Simulation summary

| Formula | Symmetry | Theory | Result |
|---|---|---|---|
| NiO₃Zr | R-3, rhombohedral | DFT-LDA | maximum local spin moment 1.512 Bohr magnetons |
| Sr4PbTeSe4 | I4/m | SevenNet-l3i5 (machine-learned potential) | volume per atom 32.4 Å³ per atom |